Calculated properties

Within r2SCAN meta-GGA, a sheet of Tl2HfSe3 (space group P21/m) (2 layers) is found to have an E_vac − E_CBM of 3.15 eV.
Hf-site Na in Hf2ZrIr9 (space group P4/mmm, no. 123) (1 of 4 replaced) was studied in DFT (PBEsol), where its density of states N(E) averaged over approximately EF ± 0.4 eV equals 0.836 states/eV per atom.
wurtzite-stannite Cu2MnGeSe4 was studied in r2SCAN+rVV10, where its largest local magnetic moment (spin contribution) equals 4.374 μ_B.
Within DFT (PBEsol), MnSb4Se7 (space group C2/m, no. 12) (remark: not the ground state) is found to have a largest local magnetic moment (spin contribution) of 4.216 μ_B.
Within r2SCAN meta-GGA, the TaPt(001) surface (space group Pmma, no. 51) (10.0 Å thick film) is found to have a density of states N(E) averaged over approximately EF ± 0.2 eV of 0.865 states/eV per atom.
Within SCAN+rVV10, a neutral S-on-Se antisite in a sheet of Hf3S3Se2Te (36-atom cell) is found to have an E_vac − E_CBM of 4.89 eV.
Within DFT (PBEsol), the NbVSi(001) surface (space group Pnma, no. 62) (11.8 Å thick film) is found to have a surface energy per unit area of 3.02 J m-2.
Within DFT (PBEsol), the B2 YAl(110) surface (7.6 Å thick film) is found to have a surface energy per unit area of 1.31 J m-2.